Calculated properties

| crystal | method | remark | energy change of the surface reaction, each species adsorbed on its own [eV] |
|---|---|---|---|
| MoO₂(ads) → MoO(ads) + O(ads) on the Mo(110) surface | r2SCAN+rVV10//rev-vdW-DF2 | this method puts whole depositions too far uphill | -0.01 |